Simulation summary

Q: What does r2SCAN give for CuZn2(AsO4)2 [P-1]?
A: The ω$_{max}$ is 915 1/cm, the maximum ω$_{LO}$(Γ) is 905 1/cm, the mean phonon frequency is 384 1/cm, the θ$_{D}$ (from mean phonon frequency) is 737 K, the width of the largest phonon bandgap is 174 1/cm and the energy of zero-point lattice vibrations is 71.5 meV per atom.

Q: What does r2SCAN give for monoclinic MgZr$_{4}$O$_{9}$ [C2/m]?
A: The ω$_{max}$ is 791 1/cm, the maximum ω$_{LO}$(Γ) is 791 1/cm, the mean phonon frequency is 379 1/cm, the θ$_{D}$ (from mean phonon frequency) is 727 K, the width of the largest phonon bandgap is 7 1/cm and the energy of zero-point lattice vibrations is 70.5 meV per atom.

Task: estimate the r2SCAN result for rhombohedral La$_{6}$IrO$_{12}$ [R$\bar{3}$].
Answer: ω$_{max}$ 675 1/cm, mean phonon frequency 284 1/cm, θ$_{D}$ (from mean phonon frequency) 544 K, width of the largest phonon bandgap 43 1/cm, energy of zero-point lattice vibrations 52.8 meV per atom and specific isochoric heat capacity c$_{v}$ at T = 298 K 0.325 J/g·K

Task: estimate the r2SCAN+rVV10 result for tetragonal Cu$_{2}$WSe$_{4}$ [I$\bar{4}$2m].
Answer: ω$_{max}$ 308 1/cm, maximum ω$_{LO}$(Γ) 308 1/cm, mean phonon frequency 160 1/cm, θ$_{D}$ (from mean phonon frequency) 308 K, width of the largest phonon bandgap 59 1/cm and energy of zero-point lattice vibrations 29.8 meV per atom

Q: What does r2SCAN+U give for rhombohedral NiMnCr$_{2}$O$_{6}$ [R3]?
A: The ω$_{max}$ is 683 1/cm, the mean phonon frequency is 416 1/cm, the θ$_{D}$ (from mean phonon frequency) is 799 K, the width of the largest phonon bandgap is 18 1/cm, the energy of zero-point lattice vibrations is 77.5 meV per atom and the specific isochoric heat capacity c$_{v}$ at T = 298 K is 0.566 J/g·K.

Q: What does r2SCAN give for beta-NaHSO$_{4}$?
A: The ω$_{max}$ is 3235 1/cm, the maximum ω$_{LO}$(Γ) is 3235 1/cm, the mean phonon frequency is 646 1/cm, the θ$_{D}$ (from mean phonon frequency) is 1240 K, the width of the largest phonon bandgap is 1765 1/cm and the energy of zero-point lattice vibrations is 120.2 meV per atom.

Q: What does r2SCAN give for monoclinic HgWO$_{4}$ [C2/c]?
A: The ω$_{max}$ is 957 1/cm, the maximum ω$_{LO}$(Γ) is 957 1/cm, the mean phonon frequency is 353 1/cm, the θ$_{D}$ (from mean phonon frequency) is 677 K, the width of the largest phonon bandgap is 76 1/cm and the energy of zero-point lattice vibrations is 65.6 meV per atom.

Task: estimate the r2SCAN+rVV10 result for rhombohedral ordered ZnTe$_{0.5}$Se$_{0.5}$ [R3m].
Answer: ω$_{max}$ 238 1/cm, maximum ω$_{LO}$(Γ) 238 1/cm, mean phonon frequency 140 1/cm, θ$_{D}$ (from mean phonon frequency) 269 K, width of the largest phonon bandgap 0 1/cm and energy of zero-point lattice vibrations 26.1 meV per atom

Task: estimate the r2SCAN result for triclinic Rb$_{2}$KHgF$_{6}$ [P$\bar{1}$] (remark: has imaginary modes; may be too low, without LO-TO splitting).
Answer: ω$_{max}$ 479 1/cm

Q: What does r2SCAN+U give for orthorhombic VB$_{4}$O$_{7}$ [Cmcm]?
A: The ω$_{max}$ is 1310 1/cm, the maximum ω$_{LO}$(Γ) is 1310 1/cm, the mean phonon frequency is 655 1/cm, the θ$_{D}$ (from mean phonon frequency) is 1257 K, the width of the largest phonon bandgap is 0 1/cm and the energy of zero-point lattice vibrations is 121.8 meV per atom.

When Y2O3 (Ia-3) is measured, the Debye temperature is 460 K (approximate).
Q: What does r2SCAN give for Gd2S3-type Y2O3 [Pnma]?
A: The ω$_{max}$ is 637 1/cm, the maximum ω$_{LO}$(Γ) is 637 1/cm, the mean phonon frequency is 310 1/cm, the θ$_{D}$ (from mean phonon frequency) is 595 K, the width of the largest phonon bandgap is 0 1/cm and the energy of zero-point lattice vibrations is 57.7 meV per atom.

In experiments on In2Te3 (α, F-43m), the Debye temperature is 159 K (polycrystal, from elastic constants, sound velocities).
Task: estimate the r2SCAN+rVV10 result for orthorhombic In$_{2}$Te$_{3}$ [Imm2].
Answer: ω$_{max}$ 197 1/cm, maximum ω$_{LO}$(Γ) 197 1/cm, mean phonon frequency 104 1/cm, θ$_{D}$ (from mean phonon frequency) 199 K, width of the largest phonon bandgap 24 1/cm and energy of zero-point lattice vibrations 19.3 meV per atom

Q: What does r2SCAN+rVV10 give for NiC6N2H4Br2 [Pmc21]?
A: The ω$_{max}$ is 3221 1/cm, the mean phonon frequency is 901 1/cm, the θ$_{D}$ (from mean phonon frequency) is 1728 K, the width of the largest phonon bandgap is 853 1/cm, the energy of zero-point lattice vibrations is 167.5 meV per atom and the specific isochoric heat capacity c$_{v}$ at T = 298 K is 0.577 J/g·K.

Task: estimate the r2SCAN+U result for trigonal BiCoSeO$_{6}$ [P$\bar{3}$1c].
Answer: ω$_{max}$ 730 1/cm, mean phonon frequency 400 1/cm, θ$_{D}$ (from mean phonon frequency) 768 K, width of the largest phonon bandgap 57 1/cm, energy of zero-point lattice vibrations 74.5 meV per atom and specific isochoric heat capacity c$_{v}$ at T = 298 K 0.364 J/g·K

Task: estimate the r2SCAN+rVV10 result for orthorhombic CuMoTeO$_{6}$ [P2$_{1}$2$_{1}$2].
Answer: ω$_{max}$ 981 1/cm, maximum ω$_{LO}$(Γ) 979 1/cm, mean phonon frequency 361 1/cm, θ$_{D}$ (from mean phonon frequency) 693 K, width of the largest phonon bandgap 124 1/cm and energy of zero-point lattice vibrations 67.2 meV per atom

Q: What does r2SCAN give for triclinic La$_{6}$CrGe$_{2}$S$_{14}$ [P1]?
A: The ω$_{max}$ is 433 1/cm, the maximum ω$_{LO}$(Γ) is 433 1/cm, the mean phonon frequency is 193 1/cm, the θ$_{D}$ (from mean phonon frequency) is 370 K, the width of the largest phonon bandgap is 52 1/cm and the energy of zero-point lattice vibrations is 35.8 meV per atom.

Q: What does r2SCAN give for Zr3AlN [Cmcm]?
A: The ω$_{max}$ is 507 1/cm, the mean phonon frequency is 253 1/cm, the θ$_{D}$ (from mean phonon frequency) is 485 K, the width of the largest phonon bandgap is 114 1/cm, the energy of zero-point lattice vibrations is 47.0 meV per atom and the specific isochoric heat capacity c$_{v}$ at T = 298 K is 0.344 J/g·K.

Task: estimate the r2SCAN+U result for YMn7O12 [Im-3] (remark: has imaginary modes; may be too low, without LO-TO splitting).
Answer: ω$_{max}$ 587 1/cm

Q: What does r2SCAN+rVV10 give for orthorhombic Ca$_{2}$MgBi$_{2}$ [Cmc2$_{1}$]?
A: The ω$_{max}$ is 279 1/cm, the maximum ω$_{LO}$(Γ) is 263 1/cm, the mean phonon frequency is 130 1/cm, the θ$_{D}$ (from mean phonon frequency) is 249 K, the width of the largest phonon bandgap is 31 1/cm and the energy of zero-point lattice vibrations is 24.1 meV per atom.

Task: estimate the r2SCAN result for alpha-CdSO4 [Pmn21].
Answer: ω$_{max}$ 1231 1/cm, maximum ω$_{LO}$(Γ) 1230 1/cm, mean phonon frequency 469 1/cm, θ$_{D}$ (from mean phonon frequency) 901 K, width of the largest phonon bandgap 314 1/cm and energy of zero-point lattice vibrations 87.3 meV per atom

Q: What does r2SCAN give for ScFe4Al8 [I4/mmm]?
A: The ω$_{max}$ is 442 1/cm, the mean phonon frequency is 257 1/cm, the θ$_{D}$ (from mean phonon frequency) is 494 K, the width of the largest phonon bandgap is 0 1/cm, the energy of zero-point lattice vibrations is 47.9 meV per atom and the specific isochoric heat capacity c$_{v}$ at T = 298 K is 0.585 J/g·K.

Task: estimate the r2SCAN+U+rVV10 result for Rb3Mo2Cl9 [P63/mmc].
Answer: ω$_{max}$ 352 1/cm, mean phonon frequency 149 1/cm, θ$_{D}$ (from mean phonon frequency) 285 K, width of the largest phonon bandgap 33 1/cm, energy of zero-point lattice vibrations 27.6 meV per atom and specific isochoric heat capacity c$_{v}$ at T = 298 K 0.429 J/g·K

Q: What does r2SCAN give for tetragonal LaMn$_{4}$Al$_{8}$ [I4/mmm]?
A: The ω$_{max}$ is 380 1/cm, the mean phonon frequency is 228 1/cm, the θ$_{D}$ (from mean phonon frequency) is 437 K, the width of the largest phonon bandgap is 0 1/cm, the energy of zero-point lattice vibrations is 42.4 meV per atom and the specific isochoric heat capacity c$_{v}$ at T = 298 K is 0.507 J/g·K.

Q: What does r2SCAN+rVV10 give for trigonal ordered Rb$_{0.5}$K$_{0.5}$CdP [P$\bar{3}$m1]?
A: The ω$_{max}$ is 320 1/cm, the maximum ω$_{LO}$(Γ) is 319 1/cm, the mean phonon frequency is 139 1/cm, the θ$_{D}$ (from mean phonon frequency) is 266 K, the width of the largest phonon bandgap is 100 1/cm and the energy of zero-point lattice vibrations is 25.8 meV per atom.